MACE-MPA-0 (machine-learned potential) predicts that the rhombohedral HgCd2O3 (11-20) surface in R-3m (d_slab = 6.8 Å) has a surface energy γ of 0.53 J m-2.

GAM gives a Ge dopant on a C site in monoclinic thallium tetracyanoborate in C2/c (1-in-16 replacement) (remark: doubtful: it includes the strain energy of another functional's geometry) a substitution energy of 2.41 eV.